Formula & Case & Functional & Remark & Result \\
\hline
SiO$_2$(101) (α-cristobalite, 4.9 single silanols/nm²) & reaction O-ZrCl3* + H → O-ZrCl2* + HCl (ligand's removal by a hydrogen atom; following O-H* + ZrCl4 → O-ZrCl3* + HCl; the grafted Zr is bonded to one O and one OH of the surface), 1.63 nm² cell & HSE06-D3(BJ)//r2SCAN+rVV10 & not checked against measurements; no other adsorption site was searched & adsorption energy before reaction (negative if bound) -0.02 eV \\
otherwise H-saturated Si(001)(2×1) containing rebonded SB steps & reaction GeCl2(g) → GeCl2* (addition to dangling bonds; the Ge atom bridges the two sites) at the two atoms of the upper terrace's last dimer (bare Si and bare Si), 4.73 nm² cell & HSE06-D3(BJ)//r2SCAN+rVV10 & not checked against measurements; one of the step's bonds has already formed & adsorption energy before reaction (negative if bound) -1.49 eV \\
Ge(100)-(2×1) with each dimer carrying SH on one atom and H on the other, SH always on the same side of the row & reaction S-H* + HfCl4 → S-HfCl3* + HCl (first ligand exchange), 1.28 nm² cell & HSE06-D3(BJ)//r2SCAN+rVV10 & not checked against measurements & adsorption energy before reaction (negative if bound) -1.10 eV; reaction energy (from the separated reactants to the separated products) -0.06 eV; reaction energy (from the separated reactants to the separated products, at the best site found) -0.18 eV; reaction energy (from the separated reactants to the adsorbed products, before desorption) -0.30 eV; desorption energy of the gaseous product 0.24 eV \\
amorphous Al2O3 with 7.2 F per nm² & ligand transfer F* + HCl → Cl* + HF, which hands Cl to a top Al atom (originally bonded to 2 O and 2 F), 1.11 nm² cell & HSE06-D3(BJ)//r2SCAN+rVV10 & not checked against measurements; one patch of a glass that a learned potential made; the surface is metastable, as it has a lower form & adsorption energy before reaction (negative if bound) -0.59 eV; reaction energy (from the separated reactants to the separated products) 0.12 eV; reaction energy (from the separated reactants to the adsorbed products, before desorption) -0.25 eV; desorption energy of the gaseous product 0.37 eV \\